{"formula": "amorphous HfO2 surface bearing 6.7 OH groups per nm²", "case": "reaction O-H* + InMe3 → O-InMe2* + CH4 (InMe3 = trimethylindium) at a full inhibitor layer of (dimethylamino)trimethylsilane (bound by SiMe3(NMe2) + H* → SiC3H9* + C2H7N; 2.5 per nm²), less one molecule per cell,, at a gas pressure of 10 Pa, in a 1.19 nm² simulation cell", "xc": "transition-state theory on HSE06-D3(BJ)//r2SCAN+rVV10", "remark": "not checked against measurements; one patch of a glass that a learned potential made; with estimated vibrations", "Arrhenius activation energy E_a with the adsorbed state as initial state, T = 250 °C [eV]": 0.96, "log10 of the forward rate constant from the adsorbed state (s⁻¹) at 250 °C": 3.9, "log10 k_r (reverse reaction, k_r in s⁻¹) at 250 °C": 4.1, "decadic logarithm of the reaction probability per incident molecule at 250 °C": -3.1}